First-principles data

Compound & Space group & Case & Functional & Remark & Formation energy in the +7 charge state with the Fermi level at the valence band maximum [eV] & Formation energy ΔE$_{f}$ with the Fermi level at the center of the bandgap [eV] \\
\hline
rutile TiO2 & P42/mnm & P on O's site, in the growth that favours it most, with chemical potentials relative to the elements of -0.02 eV for P and -3.67 eV for O & r2SCAN with HSE06 band edges & an unsure finite-size correction; not checked against measurements & -17.95 & -6.13 \\